Simulation summary

Compound & System & Theory & Remark & Result \\
\hline
clean (111) facet of Cu & reaction Mn(EtCp)2 → C14H17Mn* + H* (by C-H scission; Mn(EtCp)2 = bis(ethylcyclopentadienyl)manganese), 0.88 nm² cell & RPBE//r2SCAN+rVV10 & r2SCAN+rVV10 missed its lab check on barriers; crowded by its periodic images; includes a change of spin, on which the methods differ by about 1 eV & energy barrier with respect to the adsorbed state 1.48 eV \\
CoSi2(111) terminating in a Si-Co-Si sandwich layer, without adsorbates & reaction Ru(tmm)(CO)3 → Ru(tmm)(CO)2* + CO* (with further changes of bonds; Ru(tmm)(CO)3 = tricarbonyl(trimethylenemethane)ruthenium), 1.10 nm² cell, gas at 10 Pa & transition-state theory on rev-vdW-DF2//r2SCAN+rVV10 & this method missed its lab check on sticking probabilities; a higher saddle may lie on the way; a lower path may exist; a lower, reacted state exists; other bonds change too & base-10 logarithm of the reverse rate coefficient in s⁻¹ at 250 °C 3.4 \\
bare TiN(100) surface & WCl5 adsorbed on a full inhibitor layer of bis(dimethylamino)dimethylsilane (bound by SiMe2(NMe2)2 → SiC4H12N* + C2H6N*; 1.1 per nm²), 1.78 nm² cell & r2SCAN+rVV10 & not checked against measurements & energy of molecular adsorption, with negative values meaning bound -3.38 eV \\
bare Ru(0001) & reaction C2H5S* → C2H4 + SH* at a full inhibitor layer of diethyl disulfide (bound by Et2S2 → 2 C2H5S*; 2.5 per nm²), 1.57 nm² cell & r2SCAN+rVV10 & the saddle may be that of another motion & TS imaginary frequency (lower bound) 897 cm^-1 \\
clean (110) facet of W & reaction HfI4 → HfI3* + I* at a full inhibitor layer of butanethiol (bound by BuSH → C4H9S* + ½ H2; 6.1 per nm²), less one molecule per cell,, 1.48 nm² cell, gas at 10 Pa & transition-state theory on optB88-vdW//r2SCAN+rVV10 & not checked against measurements; from a constrained structure, not a true saddle; the inhibitors move aside, over an unknown barrier; the product can fall back, so it assumes a further step that takes 1 s; the reference layer relaxed to a lower form; the top may be a constrained point on the way into the layer; with estimated vibrations & log10 of the net rate per site in s⁻¹ at 150 °C, for this reaction in the absence of competing ones -23.0; log10 of the net rate per site in s⁻¹ at 250 °C, for this reaction in the absence of competing ones -21.3; log10 of the net rate per site in s⁻¹ at 350 °C, for this reaction in the absence of competing ones -20.2 \\
amorphous HfO2 with 6.7 OH per nm² & reaction O-H* + Hf(NMe2)4 → O-Hf(NMe2)3* + HNMe2 (Hf(NMe2)4 = tetrakis(dimethylamido)hafnium) at a full inhibitor layer of bis(dimethylamino)dimethylsilane (bound by SiMe2(NMe2)2 + H* → SiC4H12N* + C2H7N; 1.7 per nm²), 1.19 nm² cell, gas at 10 Pa & transition-state theory on optB88-vdW//r2SCAN+rVV10 & not checked against measurements; from a constrained structure, not a true saddle; includes a rearrangement of the surface; one patch of a glass that a learned potential made; the top may be a constrained point on the way into the layer; with estimated vibrations & log10 of the net rate per site in s⁻¹ at 150 °C, for this reaction in the absence of competing ones -7.2; log10 of the net rate per site in s⁻¹ at 250 °C, for this reaction in the absence of competing ones -7.1; log10 of the net rate per site in s⁻¹ at 350 °C, for this reaction in the absence of competing ones -7.1 \\
AlN(0001), with NH2 on three in four of the top Al atoms and NH3 on the rest, carrying the product of Mo(MeCp)(CO)2(NO) → Mo(MeCp)(CO)(NO)* + CO & reaction Mo(MeCp)(CO)(NO)* + H2 → MoH(CO)(NO)* + MeCpH, 1.00 nm² cell, gas at 10 Pa & transition-state theory on HSE06-D3(BJ)//r2SCAN+rVV10 & not checked against measurements; the adsorbed and transition states count from slightly different forms of the surface; the polar slab has an unscreened field; the reference surface relaxed to a lower form & common logarithm of the forward reaction rate coefficient (per second, from the adsorbed state) at 250 °C -3.5 \\
amorphous WO3 with 4.1 OH per nm² (a model of tungsten's native oxide), carrying the product of O-H* + Mo(NMe2)4 → O-Mo(NMe2)3* + HNMe2 & reaction Mo(NMe2)3* + H2 → MoH(NMe2)2* + HNMe2, 1.46 nm² cell & optB88-vdW//r2SCAN+rVV10 & not checked against measurements; one patch of a glass that a learned potential made; the precursor's own reaction is doubtful & energy barrier with respect to the adsorbed state 1.01 eV; transition-state energy relative to the separated reactants 0.91 eV; reaction energy to the adsorbed products, relative to the separated reactants -0.13 eV; E(separated products) − E(separated reactants) 1.16 eV; product desorption energy 1.29 eV \\
hydroxylated hexagonal La2O3(0001) (10.0 OH/nm²) & reaction O-H* + MoCl5 → O-MoCl4* + HCl at a full inhibitor layer of aniline (bound by aniline + OH* → C6H6N* + H2O; 3.3 per nm²), less one molecule per cell,, 1.20 nm² cell & HSE06-D3(BJ)//r2SCAN+rVV10 & not checked against measurements; from a constrained structure, not a true saddle; the slab has a lower form; the surface has many forms, and lower ones may exist; the true top may be higher & transition-state energy relative to the separated reactants -2.20 eV; TS energy on the inhibited surface relative to that on the uninhibited surface, each at its best site 2.02 eV \\
non-crystalline Al2O3 with an areal fluorine density of 7.2 atoms nm⁻² & HfCl4 adsorbed on a full inhibitor layer of aniline (bound by aniline → aniline*; 0.9 per nm²), 1.11 nm² cell & optB88-vdW//r2SCAN+rVV10 & not checked against measurements; one patch of a glass that a learned potential made; the slab has a lower form & energy of molecular adsorption, with negative values meaning bound -1.36 eV \\
(2×1) oxygen-covered Mo(110) surface (½ ML in threefold sites) & reaction Ru(tmm)(CO)3 → Ru(CO)3* + tmm* (Ru(tmm)(CO)3 = tricarbonyl(trimethylenemethane)ruthenium), 1.12 nm² cell, gas at 10 Pa & transition-state theory on r2SCAN+rVV10 & this method missed its lab check on sticking probabilities; a lower, reacted state exists; crowded by its periodic images; the product can fall back, so it assumes a further step that takes 1 s; with estimated vibrations & log10 of the net rate per site in s⁻¹ at 150 °C, for this reaction in the absence of competing ones -1.0; log10 of the net rate per site in s⁻¹ at 250 °C, for this reaction in the absence of competing ones -3.7; log10 of the net rate per site in s⁻¹ at 350 °C, for this reaction in the absence of competing ones -5.6; log10 of the net rate per site in s⁻¹ at 450 °C, for this reaction in the absence of competing ones -6.9 \\
model ruthenium native oxide, disordered RuO2 on Ru(0001), OH density 3.8 per nm² & reaction Ru(chd)(CO)3 → Ru(chd)(CO)2* + CO (Ru(chd)(CO)3 = tricarbonyl(1,3-cyclohexadiene)ruthenium), 1.57 nm² cell & rev-vdW-DF2//r2SCAN+rVV10 & not checked against measurements; its electronic state is in doubt; one patch of a glass that a learned potential made; other bonds change too & reaction energy to the adsorbed products, relative to the separated reactants -0.06 eV; E(separated products) − E(separated reactants) 0.06 eV; product desorption energy 0.12 eV \\
Cl-capped silicon (100)-(2×1) surface, one Cl on each atom of the dimers & reaction Cl* + Hf(MeCp)2Me(OMe) → Me* + Hf(MeCp)2Cl(OMe) (Hf(MeCp)2Me(OMe) = methoxo(methyl)bis(methylcyclopentadienyl)hafnium), 1.18 nm² cell, gas at 10 Pa & transition-state theory on r2SCAN+rVV10 & this method missed its lab check on sticking probabilities; a lower path may exist; the saddle covers only part of the step & Arrhenius activation energy of the reaction from the adsorbed state at 250 °C 0.71 eV; log10 of the forward prefactor in s⁻¹ at 250 °C, with the adsorbed state as the initial state 11.8; common logarithm of the forward reaction rate coefficient (per second, from the adsorbed state) at 250 °C 5.0; base-10 logarithm of the reverse rate coefficient in s⁻¹ at 250 °C -6.1; log10 of the reaction probability at 250 °C -8.5 \\
clean (111) facet of Pt & reaction Hf(NMe2)4 → Hf(NMe2)3* + NMe2* (Hf(NMe2)4 = tetrakis(dimethylamido)hafnium) at a full inhibitor layer of acetic acid (bound by AcOH → C2H3O2* + ½ H2; 7.2 per nm²), 1.67 nm² cell, gas at 10 Pa & transition-state theory on r2SCAN+rVV10 & not checked against measurements; a surface atom is drawn up, over an unknown barrier; from a constrained structure, not a true saddle; the final products' energy is unknown; the inhibitors move aside, over an unknown barrier; with estimated vibrations & log10 of the net rate per site in s⁻¹ at 150 °C, for this reaction in the absence of competing ones -33.0; log10 of the net rate per site in s⁻¹ at 250 °C, for this reaction in the absence of competing ones -28.1; log10 of the net rate per site in s⁻¹ at 350 °C, for this reaction in the absence of competing ones -24.8 \\
hydroxylated monoclinic ZrO2(-111), with 4.5 bridging OH per nm² & reaction [C2H5O]* + Ru(tmm)(CO)3 → [C2H5O]Ru(tmm)(CO)2* + CO (Ru(tmm)(CO)3 = tricarbonyl(trimethylenemethane)ruthenium) at a full inhibitor layer of ethanol (bound by EtOH + OH* → C2H5O* + H2O; 4.5 per nm²), 1.33 nm² cell & r2SCAN+rVV10 & an unconfirmed saddle & Bader charge of the reacting O atom at the transition state -1.24 e; Bader charge of the reacting Ru atom at the transition state 0.83 e; Bader charge of the reacting C atom at the transition state 1.14 e \\
NH2/NH-terminated amorphous Si3N4 (4.3 NH2/nm², 4.3 NH/nm²) & (1,3-cyclohexadiene)(methylcyclopentadienyl)iridium adsorbed, 1.16 nm² cell, gas at 10 Pa & transition-state theory on ωB97M-V//r2SCAN+rVV10 & not checked against measurements; one patch of a glass that a learned potential made; the slab has a lower form & log10 of the equilibrium fractional coverage by the intact molecule at 250 °C, ignoring reactions -4.8 \\
bare cubic TaN(100), distorted & reaction Hf(NMe2)4 → C8H23HfN4* + H* (by C-H scission, on the surface's metal atoms; Hf(NMe2)4 = tetrakis(dimethylamido)hafnium) at a full inhibitor layer of (dimethylamino)trimethylsilane (bound by SiMe3(NMe2) → SiC5H14N* + ½ H2; 1.9 per nm²), less one molecule per cell,, 1.54 nm² cell & r2SCAN+rVV10 & not checked against measurements; no path to this product was searched; the ideal slab's distortion is peculiar to this cell & reaction energy to the adsorbed products, relative to the separated reactants -2.05 eV \\
hydroxylated wz-ZnO(0001) slab with a bridging OH surface density of 5.6 nm⁻² & tetrakis(dimethylamido)hafnium adsorbed on a full inhibitor layer of aniline (bound by aniline + OH* → C6H6N* + H2O; 4.9 per nm²), 1.44 nm² cell, gas at 10 Pa & transition-state theory on HSE06-D3(BJ)//r2SCAN+rVV10 & not checked against measurements; the polar slab has an unscreened field; with estimated vibrations & log10 of the equilibrium fractional coverage by the intact molecule at 250 °C, ignoring reactions -9.3 \\
amorphous SiO2 surface with a Si-CH3 density of 4.1 nm⁻² & bis(cyclopentadienyl)ruthenium adsorbed, 1.45 nm² cell & ωB97M-V//r2SCAN+rVV10 & not checked against measurements; one patch of a glass that a learned potential made; the slab may have a lower form & energy of molecular adsorption, with negative values meaning bound -0.62 eV \\
clean (111) facet of Ir & reaction Ru(tmm)(CO)3 → C7H5O3Ru* + H* (by C-H scission; Ru(tmm)(CO)3 = tricarbonyl(trimethylenemethane)ruthenium) at a full inhibitor layer of (dimethylamino)trimethylsilane (bound by SiMe3(NMe2) → SiC5H14N* + ½ H2; 1.9 per nm²), 1.59 nm² cell & r2SCAN+rVV10 & the inhibitors move aside, over an unknown barrier & Bader charge of the reacting Ir atom at the transition state 0.04 e; Bader charge of the reacting C atom at the transition state -0.23 e; Bader charge of the reacting H atom at the transition state 0.02 e \\
adsorbate-free Ru(0001) versus β-phase Si3N4(0001) with coverages of 6.0 OH nm⁻² and 6.0 NH nm⁻² & initial uptake of (benzene)(1,3-cyclohexadiene)ruthenium with no inhibitor, precursor at 10 Pa & transition-state theory on optB88-vdW//r2SCAN+rVV10 (no better than guessing on published processes) & r2SCAN+rVV10 missed its lab check on sticking probabilities; first steps on ideal surfaces, not a film's selectivity; the limits are for a further step that takes 1 s or no time; the slab has a lower form; this approach missed its lab check on selectivity; uptake on Ru(0001) may be too high; uptake on hydroxylated Si3N4 may be too low & lower limit of lg of the ratio of uptake rates, Ru(0001) over hydroxylated Si3N4, at 150 °C 5.5; lower limit of lg of the ratio of uptake rates, Ru(0001) over hydroxylated Si3N4, at 250 °C 5.5; lower limit of lg of the ratio of uptake rates, Ru(0001) over hydroxylated Si3N4, at 350 °C 5.5; log₁₀ of uptake rate on Ru(0001) over hydroxylated Si3N4 (upper limit, 150 °C) 16.8; log₁₀ of uptake rate on Ru(0001) over hydroxylated Si3N4 (upper limit, 250 °C) 17.2; log₁₀ of uptake rate on Ru(0001) over hydroxylated Si3N4 (upper limit, 350 °C) 17.5 \\
amorphous MoO3 with 4.1 × 10¹⁴ OH/cm² (model of Mo native oxide) & bis(ethylcyclopentadienyl)ruthenium adsorbed on a full inhibitor layer of pyridine (bound by pyridine → C5H4N* + H*; 2.0 per nm²), 1.46 nm² cell, gas at 10 Pa & transition-state theory on r2SCAN+rVV10 & not checked against measurements; a structure isn't fully relaxed; one patch of a glass that a learned potential made; with estimated vibrations & log10 of the equilibrium fractional coverage by the intact molecule at 250 °C, ignoring reactions -5.8 \\
bare NiAl(110) surface & reaction Hf(MeCp)2Me(OMe) → Hf(MeCp)2Me* + OMe* (Hf(MeCp)2Me(OMe) = methoxo(methyl)bis(methylcyclopentadienyl)hafnium), 0.92 nm² cell, gas at 10 Pa & transition-state theory on r2SCAN+rVV10 & this method missed its lab check on sticking probabilities; a lower path may exist; crowded by its periodic images; the product can fall back, so it assumes a further step that takes 1 s; with estimated vibrations & log10 of the net rate per site in s⁻¹ at 150 °C, for this reaction in the absence of competing ones -10.5; log10 of the net rate per site in s⁻¹ at 250 °C, for this reaction in the absence of competing ones -11.7; log10 of the net rate per site in s⁻¹ at 350 °C, for this reaction in the absence of competing ones -12.6; log10 of the net rate per site in s⁻¹ at 450 °C, for this reaction in the absence of competing ones -13.2 \\
amorphous Ta2O5 with 4.7 OH/nm² & reaction [C4H10O3P]* + Ru(tmm)(CO)3 → [C4H10O3P]Ru(tmm)(CO)2* + CO (Ru(tmm)(CO)3 = tricarbonyl(trimethylenemethane)ruthenium) at a full inhibitor layer of butylphosphonic acid (bound by BuPO3H2 + OH* → PC4H10O3* + H2O; 4.7 per nm²), 1.27 nm² cell & ωB97M-V//r2SCAN+rVV10 & not checked against measurements; one patch of a glass that a learned potential made; the slab has a lower form & reaction energy to the adsorbed products, relative to the separated reactants 1.77 eV \\
4H-SiC(0001), with one H on each top Si atom & RuO4 adsorbed, 0.98 nm² cell & transition-state theory on HSE06-D3(BJ)//r2SCAN+rVV10 & not checked against measurements; on the hexagonally stacked one of this polytype's two terraces & log10 of the first-order rate constant for molecular desorption in s⁻¹ at 150 °C 11.4; log10 of the first-order rate constant for molecular desorption in s⁻¹ at 250 °C 12.1; log10 of the first-order rate constant for molecular desorption in s⁻¹ at 350 °C 12.5; log10 of the first-order rate constant for molecular desorption in s⁻¹ at 450 °C 12.8 \\
Cu2O(100) with a bridging-OH density of 5.6 nm⁻² (copper native-oxide model), holding the O-MoO2Br* left when MoO2Br2 reacts with O-H* and releases HBr & reaction MoO2Br* + H2 → MoHOBr(OH)*, 1.43 nm² cell & r2SCAN+rVV10 & not checked against measurements; the path was followed in a higher electronic state & reaction energy to the adsorbed products, relative to the separated reactants 0.17 eV \\